Simulation summary

MACE-MPA-0 (machine-learned potential) run on ordered Sn1.5Ge0.5C (space group Cm) finished: Debye temperature from elastic wave velocities = 266.7 K
r2SCAN run on Fe3Ge (space group Pm-3m) finished: Debye temperature from elastic wave velocities = 432.4 K
RPBE run on Ga3P2Sb (space group I-4m2) finished: Debye temperature from elastic wave velocities = 336.9 K
GFN1-xTB (tight binding) run on SiGe (space group Imm2) finished: Debye temperature from elastic wave velocities = 337.6 K
PBE run on ZnHfP2 (space group R3m) finished: Debye temperature from elastic wave velocities = 197.4 K
PBE run on ZrTaSi2 (space group R-3m) finished: Debye temperature from elastic wave velocities = 349.2 K
SevenNet-0 (machine-learned potential) run on InGa3As3Sb (space group Amm2) finished: Debye temperature from elastic wave velocities = 218.8 K
MACE-MPA-0 (machine-learned potential) run on In3PAs2 (space group Pmm2) finished: Debye temperature from elastic wave velocities = 233.2 K
PBE run on Cd2MgSSe2 (space group I-4m2) finished: Debye temperature from elastic wave velocities = 211.6 K
PBE run on Ga2AlAs3 (space group I-4m2) finished: Debye temperature from elastic wave velocities = 341.5 K
GFN1-xTB (tight binding) run on ordered Sn0.375Si0.625 (space group C2/c) finished: Debye temperature from elastic wave velocities = 310.2 K
PBEsol run on KTlCl2 (space group P-3m1) finished: Debye temperature from elastic wave velocities = 147.9 K